Computed values

When a (10-10)-oriented Mg3La3Ir2Au surface (P-62m) (slab thickness = 13.1 Å) is calculated with HISS, the density of states within about 0.2 eV of the Fermi level is 0.471 states/eV per atom.

We ran MACE-MPA-0 (machine-learned potential) on a substitutional Ag impurity at the Cu site (3-fold site) in Ca2LaCu4Si4 (C2/m) (1/12 substitution) and found that its substitution energy is 0.29 eV.